Crystal & Space group & Case & Theory & Remark & Result & expt. \\
\hline
ordered Ta$_{0.5}$Nb$_{0.5}$Al$_3$ & No. 12 & C2/m order with 83% unlike pairs & MACE-MPA-0 (machine-learned potential) & - & shear modulus (Hill average) 116.7 GPa; Young's modulus (Hill average) 281.9 GPa; highest zone-centre vibration of the computed cell 376.0 cm⁻¹; energy relative to the C2/m order with 50% unlike pairs 0.025 meV/atom & - \\
ordered Mg$_{0.5}$Zn$_{0.5}$O & No. 26 & - & WC & - & shear modulus (Hill average) 39.09 GPa; Young's modulus (Hill average) 107.1 GPa; Poisson's ratio (Hill average) 0.370; longitudinal speed of sound in a polycrystal 6.693 km/s; transverse speed of sound in a polycrystal 3.043 km/s & - \\
Ge & - & - & SevenNet-l3i5 (machine-learned potential) & - & shear modulus (Hill average) 26.85 GPa; Young's modulus (Hill average) 70.11 GPa; elastic constant C11 92.50 GPa; elastic constant C12 43.94 GPa; elastic constant C44 28.71 GPa & shear modulus = 54.5 GPa (isotropic aggregate from single-crystal elastic data), Young's modulus = 141 GPa (orientation average), C11 = 128.5 GPa (cubic, 298 K), C12 = 48.23 GPa (single crystal, 298 K), C44 = 68.3 GPa (single crystal, 300 K) \\
Cs$_4$PtPd & No. 166 & - & PET-OMat-S (machine-learned potential) & - & shear modulus (Hill average) 2.61 GPa; Young's modulus (Hill average) 7.03 GPa; elastic constant C11 10.88 GPa; elastic constant C12 5.16 GPa; elastic constant C13 6.81 GPa; elastic constant C33 10.16 GPa & - \\
ZrSi$_5$C$_6$ & No. 156 & - & SevenNet-0 (machine-learned potential) & doubtful: the cell is unstable against strain in DFT & shear modulus (Hill average) 78.38 GPa; Young's modulus (Hill average) 208.4 GPa; elastic constant C11 348.7 GPa; elastic constant C12 133.2 GPa; elastic constant C13 117.0 GPa; elastic constant C33 399.1 GPa & - \\
Zr2CAl MAX phase & P63/mmc & - & SevenNet-0 (machine-learned potential) & - & shear modulus (Hill average) 45.44 GPa; Young's modulus (Hill average) 121.1 GPa; elastic constant C11 169.7 GPa; elastic constant C12 80.73 GPa; elastic constant C13 99.00 GPa; elastic constant C33 198.2 GPa & - \\
Rh & - & - & GFN1-xTB (tight binding) & - & shear modulus (Hill average) 87.72 GPa; Young's modulus (Hill average) 228.7 GPa; elastic constant C11 300.4 GPa; elastic constant C12 141.0 GPa; elastic constant C44 93.52 GPa; Poisson's ratio (Hill average) 0.304 & shear modulus = 147.1 GPa (fcc), Young's modulus = 378 GPa, C11 = 413 GPa (single crystal), C12 = 194 GPa (fcc, 300 K), C44 = 184 GPa (fcc, 300 K), Poisson's ratio = 0.27 \\
In$_4$GaBSb$_6$ & No. 8 & - & PET-OMAD-S (machine-learned potential) & - & shear modulus (Hill average) 21.03 GPa; Young's modulus (Hill average) 55.05 GPa; Poisson's ratio (Hill average) 0.309; Vickers hardness (empirical estimate) 3.176 GPa; longitudinal speed of sound in a polycrystal 3.618 km/s; transverse speed of sound in a polycrystal 1.904 km/s & - \\
BaCaSn2O6 & P4/mmm & - & PBE & - & shear modulus (Hill average) 81.15 GPa; Young's modulus (Hill average) 204.1 GPa; elastic constant C11 264.0 GPa; elastic constant C12 83.20 GPa; elastic constant C13 75.16 GPa & - \\
BaAl$_2$ZrO$_6$ & No. 123 & - & SevenNet-0 (machine-learned potential) & - & shear modulus (Hill average) 94.95 GPa; Young's modulus (Hill average) 245.9 GPa; elastic constant C11 303.7 GPa; elastic constant C12 179.5 GPa; elastic constant C13 128.6 GPa; elastic constant C33 318.4 GPa & - \\
MgZn4O5 & R-3m & - & SevenNet-l3i5 (machine-learned potential) & - & shear modulus (Hill average) 63.20 GPa; Young's modulus (Hill average) 168.4 GPa; elastic constant C11 266.2 GPa; elastic constant C12 124.2 GPa; elastic constant C13 112.2 GPa; elastic constant C33 278.0 GPa & - \\
LaTaO$_4$ & No. 15 & - & PET-OMAD-S (machine-learned potential) & - & shear modulus (Hill average) 41.52 GPa; Young's modulus (Hill average) 112.5 GPa; Poisson's ratio (Hill average) 0.354; longitudinal speed of sound in a polycrystal 4.908 km/s; transverse speed of sound in a polycrystal 2.332 km/s; elastic Debye temperature 324.7 K & - \\